First-principles data

Formula, Symmetry, System, Functional, Electronic density of states near the Fermi level (within about 0.4 eV) [states/eV per atom]
AlB2-type LuSi2, -, "neutral vacant Lu site (Va_Lu), supercell size: 36 atoms", optB88-vdW, 0.476
Ti2CN, R-3m, "O substituting for C, 1 in 7", vdW-DF-cx, 0.321
LiAg2Ga, Fm-3m, "Pd substituting for Ag, 1 in 16", GGA-PBEsol, 0.272
MoP, P6_3/mmc, "S-for-P substitution (S_P), x_S = 6.25%", GGA-PBEsol, 0.422
VW3Ge2Si6, C2/m, "As-for-Si substitution (As_Si) (next to 1 Ge, 4 Si, 3 V and 2 W), on 1 of 18 sublattice sites", GGA-PBEsol, 0.246
CdO, Fm-3m, "P-for-O substitution (P_O), on 1 of 16 sublattice sites", GGA-PBE, 0.169
Zr5AsSb3, P6_3/mcm, -, LDA, 0.536
BaIn2SiGe, I4mm, -, GGA-PBEsol, 0.393
AlB2P2As, Cm, "Ge-for-P substitution (Ge_P) (4-fold site), biaxially strained by +3% in the ordered crystal's own (10-10) plane, 1 out of 8", GGA-PBEsol, 0.185
Ag3As, P6_3cm, "neutral vacant Ag site (Va_Ag) (site 3 of 4), supercell size: 24 atoms", r²SCAN, 0.182
TaNbN, P31m, -, GGA-PBEsol, 0.400
Co2NiSi6, P-3m1, "neutral Si-on-Co antisite, 36-atom cell", r²SCAN, 0.197